First-principles data

scalar-relativistic Hartree-Fock predicts that the Cu–Ba pair (neutral atoms, isolated) (lowest electronic state found, relative to the separate atoms) (remark: not checked against measurements) has an interaction energy (1.3 Å apart) of 44.42 eV, an interaction energy (1.4 Å apart) of 29.77 eV, an interaction energy (1.5 Å apart) of 20.24 eV, an interaction energy (1.6 Å apart) of 14.01 eV, an interaction energy (1.8 Å apart) of 7.182 eV and an interaction energy (2 Å apart) of 4.051 eV.
scalar-relativistic PBE0 predicts that the Sr–La pair (neutral atoms, isolated) (lowest electronic state found, relative to the separate atoms) (remark: not checked against measurements) has an interaction energy (1.4 Å apart) of 61.27 eV, an interaction energy (1.5 Å apart) of 42.99 eV, an interaction energy (1.6 Å apart) of 30.15 eV, an interaction energy (1.8 Å apart) of 14.58 eV, an interaction energy (2 Å apart) of 6.852 eV and an interaction energy (2.2 Å apart) of 3.124 eV.
scalar-relativistic LDA gives the S–Bi pair (neutral atoms, isolated) (lowest electronic state found, relative to the separate atoms) (remark: not checked against measurements; lacks spin-orbit coupling, which matters here) an interaction energy (1.6 Å apart) of 9.693 eV, an interaction energy (1.8 Å apart) of 0.574 eV, an interaction energy (2 Å apart) of -3.244 eV and an interaction energy (2.2 Å apart) of -4.469 eV.
scalar-relativistic PBE0 predicts that the Br–Ru pair (neutral atoms, isolated) (lowest electronic state found, relative to the separate atoms) (remark: not checked against measurements) has an interaction energy (0.3 Å apart) of 9516.3 eV, an interaction energy (0.35 Å apart) of 6357.1 eV, an interaction energy (0.4 Å apart) of 4466.0 eV, an interaction energy (0.45 Å apart) of 3221.5 eV, an interaction energy (0.5 Å apart) of 2292.9 eV and an interaction energy (0.6 Å apart) of 1239.2 eV.